Calculated properties

r2SCAN+rVV10 gives the (10-10) surface plane of Ni2 Rh1 Sc3 Sn3 (P-62m) (slab thickness = 18.8 Å) an electronic density of states near the Fermi level (within about 0.2 eV) of 0.476 states/eV per atom.
PBEsol gives Eu1 In4 (C2/m) a minimum interatomic distance of 2.831 angstrom.
PBE0 gives a neutral Sc vacancy (site 2 of 2) in YSc4N5 (C2/m) (30-atom cell) (remark: doubtful: the moment doesn't fit the electron count, so bands are partly filled on this k-mesh) a calculated widest DOS gap near the Fermi level EF of 0.884 eV, a calculated HOMO-LUMO gap of 0.000 eV, a total magnetization of the cell of 1.5 μB and a maximum site-projected spin moment of 0.450 μB.
PBEsol predicts that ordered ZnSi0.5Ge0.5P1.5Sb0.5 (P1) has a V/N of 21.0 Å³ per atom.
HSE06 predicts that Fe incorporated on the Mo sublattice in Mo2 S8 Ta1 Ti1 (P-6m2) (1 out of 6) (remark: doubtful: the cells may be in different spin or electronic states, so their differences needn't come from the stated change) has an electronic density of states near the Fermi level (within about 0.4 eV) of 0.205 states/eV per atom.
BEEF-vdW predicts that Sc incorporated on the La sublattice in Cu1 La2 O4 (Cmce) (1 out of 8) (remark: doubtful: it includes the strain energy of another functional's geometry) has a substitutional energy of 0.68 eV.
HSE06 predicts that the (010) surface of GaAlSSe2 (Cc) (23.0 Å film) has a calculated band gap of 3.06 eV.
HSE06 predicts that Ta incorporated on the Nb sublattice in cubic BaNbO3 (1 out of 8) (remark: doubtful: the k-mesh, or the interpolation on it, may be too coarse) has an electronic density of states near the Fermi level (within about 0.4 eV) of 0.238 states/eV per atom.
r²SCAN predicts that Pb incorporated on the As sublattice in lautite (CuAsS) (1 out of 16) has an electronic density of states near the Fermi level (within about 0.4 eV) of 0.153 states/eV per atom.
r²SCAN gives Co2 Ge1 La1 N1 (Cmcm) an E_f of -0.64 eV/atom.
r2SCAN+rVV10 gives Pb incorporated on the Ba sublattice (6-fold site) in Ba3 Mo1 O6 (C2/m) (1 out of 12) a substitutional energy of 3.59 eV.
vdW-DF-cx gives Pb6 S2 Se1 Te3 (Cm) (remark: doubtful: it includes the strain energy of another functional's geometry) an E_f of -0.49 eV/atom.